First-principles data

* YAlN2 (010) surface (Pna2_1), 10.5 Å film: PET-OMat-S (machine-learned potential) surface energy γ 1.37 J/m²
* ScZrN2 (10-10) surface (R-3m), 9.2 Å film: LDA (remark: doubtful: it includes the strain energy of another functional's geometry) surface energy γ 3.37 J/m²
* Zr2Ga (P63/mmc), (11-20) surface, 9.6 Å film: LDA (remark: doubtful: it includes the strain energy of another functional's geometry) surface energy γ 1.87 J/m²
* RhAuCu2 (110) surface (P4/mmm), 5.8 Å film: TM (remark: doubtful: it includes the strain energy of another functional's geometry) surface energy γ 2.09 J/m²
* BaAl2S4 (barium aluminum sulfide) (P4/nbm), (100) slab, 7.7 Å film: SevenNet-l3i5+D3(BJ) (machine-learned potential) surface energy γ 0.33 J/m²
* CaLaZn (110) surface (I4mm), 7.6 Å film: r2SCAN surface energy γ 0.71 J/m²
* Sc5RuPd4 (P4/mmm), (110) surface, 6.9 Å film: r2SCAN surface energy γ 1.50 J/m²
* NbAu4 (I4/m), (110) surface, 13.5 Å film: PBEsol surface energy γ 1.28 J/m²